Calculated properties

Task: estimate the drift-diffusion with capture rates from HSE06-corrected PBE levels and PBE couplings result for Te–Al in 2 µm of silicon, doped to 1.2e15 cm⁻³.
Answer: log10 of the dark current -21.8 A/cm²

Task: estimate the drift-diffusion with capture rates from HSE06-corrected PBE levels and PBE couplings result for the Te–Ga complex in a silicon layer with a thickness of 4 µm and a doping concentration of 1×10^15 cm^-3.
Answer: log10 of the dark current -21.9 A/cm²

Q: What does drift-diffusion with capture rates from HSE06-corrected PBE levels and PBE couplings give for Te in 3 µm of silicon, doped to 1.5e14 cm⁻³?
A: The log10 of the dark current is -18.5 A/cm².

Task: estimate the VASP (PBE, full mesh) result for the S–Ga complex in the 1.9 µm Si layer doped at 2×10¹⁴ cm⁻³.
Answer: log10 of the dark current -18.2 A/cm²